Calculated properties

crystal, space group, system, functional, theoretical bandgap energy [eV]
Hf2Zr2C3, P-1, "(001) surface, 5.6 Å film", r2SCAN, 0.00